Computed values

## ordered PbSe$_{0.75}$Te$_{0.25}$ (Imm2, orthorhombic)
DFT (PBEsol) results
ΔE$_f$: -0.36 eV per atom

## I1 Pb2 Sb1 (R$\bar{3}$m, rhombohedral)
HSE06 hybrid DFT results
ΔE$_f$: -0.34 eV per atom

## Na3TaS2Se2 (Fmm2)
DFT (PBEsol) results
ΔE$_f$: -1.03 eV per atom

## chalcopyrite MgSiN$_2$ (I$\bar{4}$2d, tetragonal)
DFT-LDA results
ΔE$_f$: -1.50 eV per atom